| compound | functional | film–substrate separation [Å] |
|---|---|---|
| Ir(111) on MoSi2(101) (molybdenum disilicide structure) | r2SCAN+rVV10 | 1.81 |
| Fe(110)/bixbyite-structured Y₂O₃(110) | r2SCAN+rVV10 | 2.05 |
| Cu(111) on Si3N4(10−10) (β-silicon nitride structure) | r2SCAN+rVV10 | 1.88 |
| Mg(0001)/C(110) (diamond type) | r2SCAN+rVV10 | 1.65 |
| Cd(0001)/ZrO₂(110) (polar orthorhombic hafnia type) | r2SCAN+rVV10 | 2.59 |
| Ta(110)/δ-MoN-structured MoN(101̄0) | r2SCAN+rVV10 | 1.54 |
| Ag(111)/bismite-structured Bi₂O₃(010) | r2SCAN+rVV10 | 2.52 |
| Be(0001)/zinc blende-structured BP(110) | r2SCAN+rVV10 | 1.74 |
| Cu(111)/Pt-terminated delafossite-structured PtCoO₂(0001) | r2SCAN+rVV10 | 2.19 |
| La(111)/β-YF3-structured YF₃(111) | r2SCAN+rVV10 | 1.73 |
| Pd(001)/Si-terminated X1 oxyorthosilicate-structured La₂SiO₅(010) | r2SCAN+rVV10 | 1.84 |
| In(101)/wolframite-structured InTaO₄(1̄11) | r2SCAN+rVV10 | 2.21 |
| Cu(111)/TiO₂(100) (rutile type) | r2SCAN+rVV10 | 1.90 |
| Au(001)/rhombohedral perovskite-structured LaAlO₃(112̄0) | r2SCAN+rVV10 | 2.01 |
| Rh(111)/Ti-terminated Mn5Si3-structured Ti₅Si₃(101̄1) | r2SCAN+rVV10 | 1.35 |
| Rh(111)/Al₂O₃(100) (β-gallia type) | r2SCAN+rVV10 | 2.43 |
| CuZn(110) on Nb2O5(100) (B-type pentoxide structure) | r2SCAN+rVV10 | 2.15 |
| W(110)/β-YF3-structured YF₃(001) | r2SCAN+rVV10 | 2.07 |
| Au(111) on BaF2(111) (fluorite structure) | r2SCAN+rVV10 | 2.66 |
| Sb(0001) on ZrO2(001) (baddeleyite structure) | r2SCAN+rVV10 | 2.33 |
| CuAu(101) on WO3(001) (monoclinic tungsten trioxide structure) | r2SCAN+rVV10 | 1.80 |
| CuAu(101)/HfO₂(001) (baddeleyite type) | r2SCAN+rVV10 | 1.88 |
| Sn(100)/ζ-Fe2N-structured Mo₂C(101) | r2SCAN+rVV10 | 1.87 |
| Cr(110) on CaMoO4(112) (scheelite structure) | r2SCAN+rVV10 | 1.12 |